Computed values

When the aqueous equilibrium [Cr(H3SiO4)(H2O)5]²⁺ + H3SiO4⁻ ⇌ [Cr(H3SiO4)2(H2O)4]⁺ + H2O (ligand, in any protonation state: silicate) is calculated with r²SCAN-D4/SMD//B3LYP-D4 with no outer waters (remark: the same calculation in ωB97M-V/SMD missed its lab check; the method's mean absolute error on like measurements is 10.1 log units), the log10 of the binding constant at 25 °C is 18.9.
We ran ωB97M-V/C-PCM//B3LYP-D4 with no outer waters on the aqueous equilibrium [Ce(H2O)9]⁴⁺ + C10H12N2O8⁴⁻ ⇌ [Ce(C10H12N2O8)(H2O)2] + 7 H2O (ligand, in any protonation state: ethylenediaminetetraacetate) (remark: the same calculation in ωB97M-V/SMD missed its lab check) and found that its log10 of the binding constant at 25 °C is 104.3.
We ran ωB97M-V/C-PCM//B3LYP-D4 with no outer waters on [SnCl₂(H₂O)] + Cl⁻ = [SnCl₃]⁻ + H₂O in water (remark: the same calculation in ωB97M-V/SMD missed its lab check) and found that its log10 of the binding constant at 25 °C is 7.9.
We ran DLPNO-CCSD(T)/CBS//B3LYP-D4 plus ωB97M-V/SMD solvation with no outer waters on [Au(HSO₄)(OH)(H₂O)₂]⁺(aq) + SO₄²⁻(aq) ⇌ [Au(SO₄)₂(H₂O)₂]⁻(aq) + H₂O (ligand, in any protonation state: sulfate) (remark: the same calculation in ωB97M-V/SMD missed its lab check; the method's mean absolute error on like measurements is 9.5 log units) and found that its log10 of the binding constant at 25 °C is 19.4.
When the reaction of [Fe(H₂O)₆]³⁺ with C₇H₅O₂⁻ in water to give [Fe(C₇H₅O₂)(H₂O)₅]²⁺ and H₂O (ligand, in any protonation state: benzoate) is calculated with ωB97M-V/SMD//B3LYP-D4 with no outer waters (remark: this method missed its lab check; the method's mean absolute error on like measurements is 9.3 log units), the log10 of the binding constant at 25 °C is 14.4 and the standard Gibbs energy of reaction at 25 °C is -82.0 kJ/mol.
We ran r²SCAN-D4/SMD//B3LYP-D4 with 12 explicit outer waters on the aqueous equilibrium [Ce(H2O)8]³⁺ + C4H4O4²⁻ ⇌ [Ce(C4H4O4)(H2O)8]⁺ (ligand, in any protonation state: succinate) (remark: the same calculation in ωB97M-V/SMD missed its lab check; the method's mean absolute error on like measurements is 2.9 log units; Ce's f orbital was held fixed, which can move it by several kJ/mol) and found that its log10 of the binding constant at 25 °C is 5.7.
When the formation of [Cr(C₂H₄O₇P₂)(H₂O)₄]⁻ and 2 H₂O from aqueous [Cr(H₂O)₆]³⁺ and C₂H₄O₇P₂⁴⁻ (ligand, in any protonation state: 1-hydroxyethane-1,1-diphosphonate) is calculated with r²SCAN-D4/SMD//B3LYP-D4 with 12 explicit outer waters (remark: the same calculation in ωB97M-V/SMD missed its lab check; the method's mean absolute error on like measurements is 2.9 log units), the log10 of the binding constant at 25 °C is 23.5.
We ran ωB97M-V/C-PCM//B3LYP-D4 with no outer waters on the aqueous equilibrium [Ga(H2O)6]³⁺ + C9H6NO⁻ ⇌ [Ga(C9H6NO)(H2O)4]²⁺ + 2 H2O (ligand, in any protonation state: 8-hydroxyquinolinate) (remark: the same calculation in ωB97M-V/SMD missed its lab check) and found that its log10 of the binding constant at 25 °C is 37.5.